DFT results

[rev-vdW-DF2//r²SCAN+rVV10] fluorinated m-ZrO2(-111) with 18.0 F/nm², reaction Zr(acac)3* + F* + Sn(acac)2(g) → Zr(acac)4* + SnF(acac)(g) at a top Zr atom (originally bonded to 6 F; already out on the surface, 6.4 Å from its lattice site), 1.33 nm² supercell with the surface rebuilt (remark: not checked against measurements; a state may be metastable; crowded by its periodic images; the surface has many rebuilt forms, and lower ones may exist; the surface is metastable, as it has a lower form): ΔE of ligand uptake = 0.49 eV
[r²SCAN] amorphous ternary oxide containing indium and gallium in a mole ratio of 3 to 1, O atom (bonded to 4 In at 2.10 to 2.20 Å), pristine structure from quench run 7 (remark: such values missed their lab check; a learned potential made the glass): nuclear quadrupole coupling constant C_Q of ¹⁷O = 1.65 MHz, quadrupolar asymmetry parameter ηQ = 0.74